Calculations on GeBi$_3$SbS$_7$ (#156) ((0001) plane strained biaxially by -1%) with HSE06@PBE yield a computed band gap of 0.99 eV.

Calculations on InHgAsS3 (Cc) (-0.75% biaxial strain in the (001) plane) with DFT (r2SCAN) yield a computed band gap of 1.00 eV.